Calculated properties

Q: What does vdW-DF give for SrCo3AlGa in P63/mmc (remark: doubtful: it includes the strain energy of another functional's geometry)?
A: The enthalpy of mixing ΔH_mix from the P6/mmm end members SrCo3Ga2 and SrCo3Al2 is 1.222 meV atom⁻¹.